With r²SCAN-D4//PBE0-D3(BJ), we obtain for the gas-phase reaction BI2 → BI + I (remark: not checked against measurements) a bond dissociation enthalpy (BDE) at 298 K of 242.9 kJ/mol. With ωB97M(2)//PBE0-D3(BJ), we obtain for the gas-phase reaction ReI → Re + I (remark: a ground state's spin is unsure) a bond dissociation enthalpy (BDE) at 298 K of 202.8 kJ/mol.